Simulation summary

With DFT-PBEsol, we obtain for ordered In0.25Ga0.75N in P3m1 (remark: without LO-TO splitting) a highest phonon wavenumber at q = 0 (without LO–TO splitting) of 705 cm-1.
Calculations on MgHgSeTe in R3m with PBE+D3 (remark: without LO-TO splitting) yield a highest phonon wavenumber at q = 0 (without LO–TO splitting) of 258 cm-1.
With DFT-PBEsol, we obtain for B2 TiCu in Pm-3m (remark: without LO-TO splitting) a highest phonon wavenumber at q = 0 (without LO–TO splitting) of 210 cm-1.
Calculations on ordered W0.5Mo0.5S2 in P-6m2 (under 3 GPa) with PBE+D3(BJ) (remark: without LO-TO splitting) yield a highest phonon wavenumber at q = 0 (without LO–TO splitting) of 474 cm-1.
With Stillinger-Weber (force field), we obtain for ordered HgSe0.75S0.25 in P-43m (remark: without LO-TO splitting) a highest phonon wavenumber at q = 0 (without LO–TO splitting) of 328 cm-1.
Calculations on OsPAs in Pmn21 (at 4 GPa) with DFT-PBE (remark: without LO-TO splitting) yield a highest phonon wavenumber at q = 0 (without LO–TO splitting) of 479 cm-1.
Calculations on InAl2N3 in Immm with DFT (LDA) (remark: without LO-TO splitting) yield a highest phonon wavenumber at q = 0 (without LO–TO splitting) of 686 cm-1.
With DFT (LDA), we obtain for GeGa2Te4 in R-3m (remark: without LO-TO splitting) a highest phonon wavenumber at q = 0 (without LO–TO splitting) of 187 cm-1.
Calculations on ordered GaTe0.5Se0.5 in R3m with SevenNet-0+D3(BJ) (machine-learned potential) (remark: without LO-TO splitting) yield a highest phonon wavenumber at q = 0 (without LO–TO splitting) of 271 cm-1.
Calculations on Ca3Ga in Fm-3m with DFT-PBEsol (remark: without LO-TO splitting) yield a highest phonon wavenumber at q = 0 (without LO–TO splitting) of 191 cm-1.
Calculations on CuAu-ordered GaSb0.5As0.5 in P-4m2 ((001) plane strained biaxially by +1%) with PET-OMat-S (machine-learned potential) (remark: without LO-TO splitting) yield a highest phonon wavenumber at q = 0 (without LO–TO splitting) of 227 cm-1.
With DFT-PBE, we obtain for ordered Ba0.5Ca0.5TiO3 in Amm2 (remark: without LO-TO splitting) a highest phonon wavenumber at q = 0 (without LO–TO splitting) of 724 cm-1.
With SevenNet-l3i5 (machine-learned potential), we obtain for lanthanum yttrium oxide (LaYO3) in P3m1 (remark: without LO-TO splitting) a highest phonon wavenumber at q = 0 (without LO–TO splitting) of 475 cm-1.
With DFT-PBE, we obtain for Ba2SnTiO6 in Fm-3m ((001) plane strained biaxially by -2%) (remark: without LO-TO splitting) a highest phonon wavenumber at q = 0 (without LO–TO splitting) of 756 cm-1.
With DFT (LDA), we obtain for pyrite-type magnesium peroxide ((110) plane strained biaxially by -0.5%) (remark: without LO-TO splitting) a highest phonon wavenumber at q = 0 (without LO–TO splitting) of 932 cm-1.
With DFT-PBEsol, we obtain for GeHf5N8 in F-43m (remark: without LO-TO splitting) a highest phonon wavenumber at q = 0 (without LO–TO splitting) of 820 cm-1.